{"formula": "Pb3 Si3 Sn2", "sg": "P3m1", "xc": "DFT-LDA", "near-Fermi-level density of states (DOS, window half-width ≈ 0.2 eV) [states/eV per atom]": 0.148}
{"formula": "Ga1 S1 Te1 Tl1", "sg": "Fmmm", "xc": "AM05", "near-Fermi-level density of states (DOS, window half-width ≈ 0.2 eV) [states/eV per atom]": 0.224}
{"formula": "layered lithium nickel oxide", "sg": "R-3m", "xc": "SCAN", "near-Fermi-level density of states (DOS, window half-width ≈ 0.2 eV) [states/eV per atom]": 0.510, "mean magnitude of the group velocity on the Fermi surface [10⁵ m/s]": 1.859, "spin polarization near the Fermi level [%]": 100, "highest spin magnetic moment among all atomic sites [Bohr magnetons]": 1.035}
{"formula": "Bi2 Ga2 In1 P1", "sg": "I-4m2", "case": "biaxially strained by -3% in the (001) plane", "xc": "r2SCAN+rVV10", "remark": "doubtful: the average over energy may be far from the value at the Fermi level itself, and can even change the other way", "near-Fermi-level density of states (DOS, window half-width ≈ 0.2 eV) [states/eV per atom]": 0.138}
{"formula": "Si4C", "sg": "Cm", "case": "-0.5% biaxial strain in the (0001) plane", "xc": "GFN1-xTB (tight binding)", "near-Fermi-level density of states (DOS, window half-width ≈ 0.2 eV) [states/eV per atom]": 0.068, "E_strain [meV per atom]": 0.600, "half-trace of the in-plane stress tensor (compression negative) [GPa]": -1.023}
{"formula": "Ge1 Pd3 Sn1 Zn3", "sg": "Pm", "xc": "rSCAN", "near-Fermi-level density of states (DOS, window half-width ≈ 0.2 eV) [states/eV per atom]": 0.269}
{"formula": "Ag3 In3 Li2", "sg": "Cm", "xc": "PBE+D3(BJ)", "remark": "doubtful: the k-mesh, or the interpolation on it, may be too coarse", "near-Fermi-level density of states (DOS, window half-width ≈ 0.2 eV) [states/eV per atom]": 0.278}
{"formula": "ordered Ta0.25Nb0.75Si0.75Ge0.25", "sg": "Pm", "case": "uniaxial ε_[001] = +2.4%, ε_⊥ = 0", "xc": "DFT (r2SCAN)", "near-Fermi-level density of states (DOS, window half-width ≈ 0.2 eV) [states/eV per atom]": 0.392, "E_strain [meV per atom]": 8.396, "uniaxial stress σ (positive in tension) [GPa]": 6.786}